Computed values

MgMnO3 ilmenite, Mg_Mn⁰, 40-site supercell by DFT-r2SCAN -> average outward relaxation of the first-neighbor shell around the defect 0.119 Å, largest displacement of a host atom 0.136 Å